DFT results

Crystal; Symmetry; System; Method; Remark; Result
HfO2/SiO2 on Si(110); -; "O atom (bonded to 1 H at 0.97 Å and 2 Hf at 2.08 to 2.10 Å; bonded to the added H; 1.6 Å into the amorphous HfO2 from the SiO2/HfO2 interface nearest the channel's lower face) at interstitial H (charge +1; 1.0 Å into the amorphous HfO2 from the SiO2/HfO2 interface nearest the channel's lower face) in a stack"; PBEsol ΔSCF on HSE06 geometries; "atoms' shifts narrowly missed their lab check; one small model of the interface"; "O 1s core-level shift (CLS) referenced to the same atom in the defect-free cell 2.44 eV; O 1s ΔBE, initial-state part (with defect minus without, same atom) 1.64 eV; final-state relaxation contribution to the O 1s BE shift vs. the same atom with no defect 0.80 eV"
amorphous oxide with a metal composition of In:Ga:Zn = 2:1:3; -; "O atom (neighbours Zn at 1.94 Å (which has 4 O), In at 2.15 Å (5 O), Zn at 2.16 Å (5 O), In at 2.24 Å (5 O); 3.34 Å from the defect) at an O vacancy holding one H (charge +1; as H on metal; the missing O was bonded to 1 In and 2 Zn; nearest metals Zn at 2.0 Å, Zn at 2.2 Å, In at 2.5 Å, Zn at 3.0 Å and In at 3.1 Å)"; HSE06 ΔSCF on r²SCAN geometries; "not checked against measurements; a learned potential made the glass; without the cell's charged background, about 0.2 eV higher per unit of positive charge"; O 1s core-level binding energy shift relative to the O average in the defect-free film -0.31 eV
Si(100)-(2×1) with every dimer capped by one NH2 and one H, the NH2 groups aligned on one side of the row; -; "O atom (in C5H8O2; bonded to C, and to Si of the surface; accepting an H bond from O) of reacted acetylacetone (enol) (inserted into a surface Si-Si bond), adsorbate coverage of 0.85 per nm²"; PBEsol ΔSCF on r²SCAN+rVV10 geometries; "not checked against measurements; other products may be lower"; O 1s XPS chemical shift from O bound to C in gas-phase acetylacetone (Hacac) -1.35 eV
amorphous oxide with a metal composition of In:Ga:Zn = 4:2:3; -; "O atom (of a hydroxyl; neighbours Zn at 2.12 Å (which has 5 O), In at 2.24 Å (6 O), In at 2.31 Å (6 O); H at 0.996 Å; 1.0 Å from the defect) at interstitial H (charge -1; as a hydroxyl; nearest metals In at 2.3 Å, In at 2.5 Å, Zn at 2.5 Å, In at 2.6 Å and In at 2.8 Å)"; LAK ΔSCF on r²SCAN geometries; "a learned potential made the glass; metals trap two of the electrons, and in HSE06 such forms are almost never as stable as charge +1; without the cell's charged background, about 0.2 eV higher per unit of positive charge"; O 1s core-level binding energy shift relative to the O average in the defect-free film 1.14 eV
o-Hf0.5Zr0.5O2(100)/a-SiO2 heterostructure; -; "O atom (bonded to 2 Hf at 2.10 to 2.31 Å and 2 Zr at 2.13 to 2.25 Å; 2.8 Å into the orthorhombic Hf0.5Zr0.5O2 from the interface) in a stack"; HSE06 ΔSCF; "atoms' shifts narrowly missed their lab check; one small model of the interface; the alloy is an ordered stand-in"; O 1s binding energy shift with respect to the average peak position within the orthorhombic Hf0.5Zr0.5O2 0.13 eV
TiN(001)/a-HfO2/TiN(001) (+5.2 O/nm²); -; "O atom (bonded to 1 Al at 1.90 Å, 1 Ti at 1.92 Å and 1 Hf at 2.09 Å; bonded to the added Al; 1.5 Å into the amorphous HfO2 from the electrode's outer plane) at Al on N's site (0.7 Å outside the electrode's outer plane) in a stack"; r²SCAN ΔSCF; "atoms' shifts narrowly missed their lab check; one small model of the interface; the stack has a lower, rebuilt form; includes a wider rearrangement of the stack; atoms move off their sites"; O 1s core-level shift (CLS) referenced to the same atom in the defect-free cell 0.52 eV
amorphous oxide with a metal composition of In:Ga:Zn = 2:2:1; -; O atom (of those within 4 Å) whose 1s level changes most at interstitial H (charge -1); HSE06 ΔSCF on r²SCAN geometries; "not checked against measurements; a learned potential made the glass; without the cell's charged background, about 0.2 eV higher per unit of positive charge; some sites aren't minima in HSE06; some sites include a lasting rearrangement of the glass; most sites probably have a lower form"; "mean O 1s core-level binding-energy shift over the 3 sites bonded to 4 In (relative to the O mean in the defect-free film) -0.71 eV; O 1s core-level binding energy shift relative to the O average in the defect-free film, averaged over the 3 sites bonded to 1 In and 2 Ga -0.21 eV; O 1s XPS binding-energy shift from the element's average in the defect-free film (mean over the 4 sites with a bonding environment of 1 In, 1 Ga and 1 Zn) -0.44 eV"
amorphous oxide with a metal composition of In:Ga:Zn = 5:1:3; -; "O atom (neighbours In at 2.13 Å (which has 5 O), Zn at 2.14 Å (5 O), In at 2.19 Å (6 O), In at 2.41 Å (6 O); 3.87 Å from the defect) at interstitial H (charge -1; as H on metal; nearest metals In at 2.0 Å, In at 2.1 Å, In at 2.3 Å, Zn at 2.8 Å and Ga at 3.4 Å)"; HSE06 ΔSCF on r²SCAN geometries; "not checked against measurements; a learned potential made the glass; usually not the lowest form at this charge; without the cell's charged background, about 0.2 eV higher per unit of positive charge"; O 1s core-level binding energy shift relative to the O average in the defect-free film -0.64 eV
am-InGaZnO4; -; random atom, no defects introduced; r²SCAN ΔSCF; "not checked against measurements; a learned potential made the glass"; "average O 1s binding energy shift of 64 sites with respect to the O average in the defect-free film 0.02 eV; O 1s BE shift vs. the defect-free film's O mean (lowest of 64 sites) -0.95 eV; O 1s core-level binding energy shift relative to the O average in the defect-free film (maximum over 64 sites) 1.08 eV; 1-standard-deviation spread of the O 1s XPS chemical shift over 64 sites 0.45 eV; O 1s core-level binding energy shift relative to the O average in the defect-free film, averaged over the 5 sites bonded to 2 Ga and 1 Zn 0.38 eV; O 1s XPS binding-energy shift from the element's average in the defect-free film (mean over the 6 sites with a bonding environment of 2 In, 1 Ga and 1 Zn) -0.03 eV"
amorphous Y2O3/amorphous SiO2 heterostructure; -; "O atom (bonded to 2 Si at 1.64 Å and 1 Y at 2.52 Å; 1.3 Å into the amorphous SiO2 from the interface) in a stack"; r²SCAN ΔSCF on HSE06 geometries; "atoms' shifts narrowly missed their lab check; one small model of the interface; includes this model's interface dipole"; O 1s binding energy shift relative to the average inside the amorphous Y2O3 3.69 eV
α-quartz SiO2; P3221; S on O's site, charge 0, atom: O with 2 Si at 1.61 to 1.63 Å, 3.1 Å from the defect; HSE06 ΔSCF on r²SCAN geometries; such values missed their lab check; ΔE_B(O 1s) relative to the perfect crystal 0.05 eV
amorphous oxide with a metal composition of In:Ga:Zn = 10:1:1; -; "O atom (of a hydroxyl; neighbours Zn at 1.98 Å (which has 5 O), Zn at 2.11 Å (4 O), In at 2.28 Å (5 O); H at 0.994 Å; 0.99 Å from the defect) at an O vacancy holding two H (charge +2; as one H on metal and a hydroxyl; the missing O was bonded to 2 In, 1 Ga and 1 Zn; nearest metals In at 2.1 Å, Zn at 2.2 Å, In at 2.2 Å, Ga at 2.4 Å and Ga at 3.7 Å)"; HSE06 ΔSCF on r²SCAN geometries; "a learned potential made the glass; without the cell's charged background, about 0.2 eV higher per unit of positive charge"; O 1s core-level binding energy shift relative to the O average in the defect-free film 1.16 eV
TiN(001)/a-Al2O3/TiN(001) (+5.2 O/nm²); -; "O atom (bonded to 2 Al at 1.80 to 1.82 Å and 1 Ti at 1.91 Å; 2.5 Å from the defect's centre; 1.8 Å into the amorphous Al2O3 from the electrode's outer plane) at an O vacancy (1.9 Å into the amorphous Al2O3 from the electrode's outer plane) in a stack"; PBEsol ΔSCF on r²SCAN geometries; "atoms' shifts narrowly missed their lab check; one small model of the interface; the stack has a lower, rebuilt form; the shift's zero is unsure by a few tenths of an eV"; "O 1s BE shift (reference: mean peak position in defect-free amorphous Al2O3, 3–5.5 Å from the metal) -0.24 eV; O 1s binding-energy shift excluding final-state screening, referenced to the average 3 to 5.5 Å from the metal in amorphous Al2O3 without the defect 0.57 eV; O 1s final-state shift relative to the mean line of defect-free amorphous Al2O3 between 3 and 5.5 Å from the metal -0.81 eV"
pristine tungsten (110) substrate; -; O atom (bonded to C, and to W of the surface) of intact adsorbed tricarbonyl(2,3-dimethylbutadiene)ruthenium, adsorbate coverage of 0.88 per nm²; RPBE ΔSCF on r²SCAN+rVV10 geometries; "not checked against measurements; at best metastable, as a reacted form is lower"; O 1s CLS after adding the surface's pre-adsorption work function (ref. O bonded to C in Ru(dmbd)(CO)3 gas) -3.54 eV
4H-SiC with a nitrided SiO2 dielectric on its polar faces; -; "O atom (bonded to 1 H at 0.97 Å and 1 Si at 1.60 Å with an angle of 125°; bonded to the added H; 1.2 Å into the amorphous SiO2 from the interface at the C face (000-1) of 4H-SiC) at interstitial H (charge 0; spin moment 1 μB; 1.0 Å into the amorphous SiO2 from the interface at the C face (000-1) of 4H-SiC) in a stack"; r²SCAN ΔSCF on HSE06 geometries; "atoms' shifts narrowly missed their lab check; one small model of the interface; the mean of any spin-split line; the H stays a proton, with its electrons on the stack's own atoms"; O 1s core-level shift (CLS) referenced to the same atom in the defect-free cell -0.01 eV
bare h-La2O3(0001); -; "surface O atom (bonded to 3 La, and to Hf of the adsorbate; 0.5 Å above the adsorbate-free surface's top heavy atom) beside the adsorbed product of the step Hf(NMe2)4 → Hf(NMe2)3* + NMe2*, adsorbate coverage of 0.83 per nm²"; r²SCAN ΔSCF on r²SCAN+rVV10 geometries; "its lab check passed, but had no case like this; the substrate's O line converged slowly; the product may have lower forms; a little less sure, as it converged slowly"; "binding energy offset of the oxygen 1s photoemission peak from the substrate's own peak 0.26 eV; O 1s core-level shift from the substrate line (final-state part only) 0.16 eV"
bare CoSi2(111), ending in a Si-Co-Si trilayer; -; "O atom (in CHO; bonded to C, and to Si of the surface) of reacted HCOOH (split into OH (on Si) and CHO (on Co and Si)), coverage 0.91 per nm²"; PBEsol ΔSCF on r²SCAN+rVV10 geometries; "not checked against measurements; other products may be lower"; O 1s core-level shift (CLS) from O bound to C in gas-phase HCOOH after conversion to the vacuum scale by adding the adsorbate-free surface's work function -1.93 eV
indium zinc oxide (amorphous, 1 In per 3 Zn); -; "O atom (neighbours Zn at 1.98 Å (which has 3 O), Zn at 1.98 Å (4 O), Zn at 2.00 Å (4 O), In at 2.13 Å (6 O); 3.24 Å from the defect) at interstitial H (charge -1; as H on metal; nearest metals Zn at 1.6 Å, Zn at 1.7 Å, Zn at 2.6 Å, Zn at 2.6 Å and Zn at 2.8 Å)"; r²SCAN ΔSCF; "not checked against measurements; a learned potential made the glass; usually not the lowest form at this charge; includes a lasting rearrangement of the glass; without the cell's charged background, about 0.2 eV higher per unit of positive charge"; O 1s core-level binding energy shift relative to the O average in the defect-free film 0.59 eV
am-In2O3; -; "O atom (of a hydroxyl; neighbours In at 2.17 Å (which has 6 O), In at 2.37 Å (6 O), In at 2.45 Å (5 O); H at 0.976 Å; 0.98 Å from the defect) at an O vacancy holding two H (charge +2; as one H on metal and a hydroxyl; the missing O was bonded to 4 In; nearest metals In at 2.0 Å, In at 2.3 Å, In at 2.4 Å, In at 3.0 Å and In at 3.7 Å)"; LAK ΔSCF on r²SCAN geometries; "a learned potential made the glass; without the cell's charged background, about 0.2 eV higher per unit of positive charge"; O 1s core-level binding energy shift relative to the O average in the defect-free film 1.93 eV
wurtzite ZnO; -; Al_Zn-Na_Zn associate, charge 0, atom: O with 1 Al at 1.75 Å, 2 Zn at 1.98 to 1.99 Å and 1 Na at 2.23 Å, 1.7 Å from the defect; HSE06 ΔSCF on r²SCAN geometries; such values missed their lab check; ΔE_B(O 1s) relative to the perfect crystal 0.14 eV
a-HfO2/a-SiO2 stack (model 2); -; "O atom (bonded to 3 Hf at 2.04 to 2.22 Å; 6.1 Å into the amorphous HfO2 from the interface) in a stack"; PBEsol ΔSCF on HSE06 geometries; "atoms' shifts narrowly missed their lab check; one small model of the interface"; "O 1s binding energy shift relative to the average inside the amorphous HfO2 0.20 eV; O 1s BE shift due to initial-state effects, relative to the average BE inside the a-HfO2 layer 0.24 eV; screening contribution to the O 1s binding energy shift relative to the average in the amorphous HfO2 interior -0.04 eV"
gallium zinc oxide (amorphous, 1 Ga per 1 Zn); -; "O atom (of a hydroxyl; neighbours Ga at 1.83 Å (which has 4 O), Zn at 2.00 Å (4 O); H at 1.035 Å; 1.04 Å from the defect) at interstitial H (charge +1; as a hydroxyl; nearest metals Ga at 2.3 Å, Zn at 2.3 Å, Ga at 2.4 Å, Ga at 2.6 Å and Zn at 2.8 Å)"; HSE06 ΔSCF on r²SCAN geometries; "a learned potential made the glass; without the cell's charged background, about 0.2 eV higher per unit of positive charge"; O 1s core-level binding energy shift relative to the O average in the defect-free film 1.08 eV
monoclinic HfO2; P21/c, No. 14; C_O-H_i associate, charge +1, on the O site with 3 Hf at 2.04 to 2.14 Å, atom: O with 1 C at 1.53 Å and 3 Hf at 2.15 to 2.21 Å, 1.5 Å from the defect; PBEsol ΔSCF on r²SCAN geometries; such values missed their lab check; "O 1s binding energy shift with respect to the corresponding site in the pristine bulk 1.84 eV; O 1s core-level shift with respect to the site-averaged pristine bulk value 1.61 eV"
o-phase Hf0.5Zr0.5O2 with W(001) top and bottom electrodes and 6.0 added O per nm²; -; "O atom (bonded to 2 Zr at 2.02 to 2.04 Å and 1 W at 2.17 Å; 2.7 Å from the defect's centre; 2.1 Å into the orthorhombic Hf0.5Zr0.5O2 from the electrode's outer plane that the polarization points towards) at Cl on O's site (1.5 Å into the orthorhombic Hf0.5Zr0.5O2 from the electrode's outer plane that the polarization points towards) in a stack"; LAK ΔSCF on r²SCAN geometries; "atoms' shifts narrowly missed their lab check; one small model of the interface; the stack has a lower, rebuilt form; includes a wider rearrangement of the stack; the shift's zero is unsure by a few tenths of an eV"; core-level O 1s binding-energy shift (relative to the mean line 3 to 5.5 Å from the metal in the orthorhombic Hf0.5Zr0.5O2 without the defect) -0.33 eV